First-principles data

Calculations on the reaction O-AlBr2* + NH3 → O-AlBr(NH2)* + HBr (co-reactant's ligand exchange; following O-H* + AlBr3 → O-AlBr2* + HBr; the grafted Al is bonded to one O and one OH of the surface) on hydroxylated α-cristobalite SiO₂(101) (single silanols, 4.9 OH/nm²) (slab area 1.63 nm² per cell) with rev-vdW-DF2//r²SCAN+rVV10 (remark: r2SCAN+rVV10 missed its lab check on barriers; a lower path may exist; the saddle covers only part of the step; the saddle may be that of another motion) yield an activation barrier (from the adsorbed state) of 1.97 eV and a transition-state energy (relative to the separated reactants) of 0.82 eV.
Calculations on the etch step (*Ge)3GeCl + HCl(g) → (*Ge)2GeCl2 + *GeH (HCl breaking the Ge-Ge back bond) on Ge(111), with one H on each top Ge atom (1.25 nm² cell) with RPBE//r²SCAN+rVV10 (remark: r2SCAN+rVV10 missed its lab check on barriers) yield an activation barrier (from the adsorbed state) of 2.33 eV, a transition-state energy (relative to the separated reactants) of 2.31 eV and a reverse barrier of 1.24 eV.
Calculations on the etch step (*Si)2(*SiH)Si• + CF4(g) → (*Si)2(*SiH)SiF + CF3(g) (the dangling bond taking F from CF4) on Si(100)-2×1 with the dangling bond of every dimer atom saturated by one H (supercell cross-section 1.18 nm²) with HSE06-D3(BJ)//r²SCAN+rVV10 (remark: this method missed its lab check on barriers; semilocal DFT tends to lower or remove radicals' barriers) yield an activation barrier (from the adsorbed state) of 1.57 eV, a transition-state energy (relative to the separated reactants) of 1.43 eV, a reverse barrier (from the adsorbed products) of 1.71 eV and an overall barrier (largest rise from any state to a later one, desorption included) of 1.57 eV.